| compound | space group | method | calculated excess of the least direct gap over the band gap in LAK [eV] |
|---|---|---|---|
| HgIn2Se4 | I-42m | LAK | 0.00 |